formula; space group; case; functional; result
TiNi₈; I4/mmm, No. 139; (100)-oriented surface, thickness t = 11.1 Å; GGA-PBEsol; "density of states within about 0.2 eV of the Fermi level 1.462 states/eV per atom; spin polarisation near the Fermi level -54.77 %; largest spin moment on one atom 0.657 μB"
LaBiAl₂O₆; Imm2, No. 44; -; MACE-MPA-0 (machine-learned potential); energy of formation -2.83 eV per atom
Fe₂Co; Fmmm, No. 69; (001)-oriented surface, thickness t = 17.8 Å; r2SCAN meta-GGA; "density of states within about 0.2 eV of the Fermi level 0.508 states/eV per atom; spin polarisation near the Fermi level -50.27 %; largest spin moment on one atom 2.849 μB"
K2Li2HfSe4; C2/m; -; OFR2; calculated smallest direct gap 1.219 eV